Computed values

## Rb<sub>2</sub>CrH<sub>5</sub> (P4/mmm, tetragonal), substitutional nickel on the chromium site, 1/4 substitution
r2SCAN results
remark: not the ground state
total spin magnetic moment of the cell: 10 μ_B
highest spin magnetic moment among all atomic sites: 2.507 μ_B

## Hf<sub>2</sub>ZrS<sub>4</sub>Se<sub>2</sub>, neutral sulfur-site vacancy (site 3 of 4) in a sheet, simulation box of 27 atoms
HSE12 results
remark: doubtful
total spin magnetic moment of the cell: 2 μ_B

## Mg<sub>3</sub>Nb<sub>6</sub>O<sub>11</sub> (P-3m1, trigonal), substitutional molybdenum on the magnesium site (4-fold site), 1/6 substitution
PBEsol+U results
remark: doubtful: the moment doesn't fit the electron count, so bands are partly filled on this k-mesh
total spin magnetic moment of the cell: 2.419 μ_B
highest spin magnetic moment among all atomic sites: 2.200 μ_B

## MgTa2N4 (Cmcm), neutral Ta vacancy, 42-atom cell
r2SCAN results
remark: doubtful: the moment doesn't fit the electron count, so bands are partly filled on this k-mesh
total spin magnetic moment of the cell: 4.222 μ_B
highest spin magnetic moment among all atomic sites: 1.291 μ_B